DFT results

With BSE on r2SCAN, we obtain for gamma-TaON a X-ray linear dichroism (XLD) at the oxygen K edge of 4.23 Mb and an E_CBM − E_peak for the first O K-edge XANES peak (BSE) of -0.4 eV. With BSE on r2SCAN, we obtain for hexagonal Ba₄Nd₄Zn₃PtO₁₅ (P6₃mc, hexagonal) a X-ray linear dichroism (XLD) at the oxygen K edge of 0.90 Mb and an E_CBM − E_peak for the first O K-edge XANES peak (BSE) of -0.5 eV.